Simulation summary

Fe2TlS2 (I4/mmm), (100) surface, 7.3 Å film by vdW-DF-cx → electronic density of states near the Fermi level (within about 0.2 eV) 0.621 states/eV per atom